Calculated properties

| compound | space group | theory | remark | heat of formation [eV atom⁻¹] |
|---|---|---|---|---|
| Sr2NF | Fd-3m | vdW-DF2 | doubtful: it includes the strain energy of another functional's geometry | -2.12 |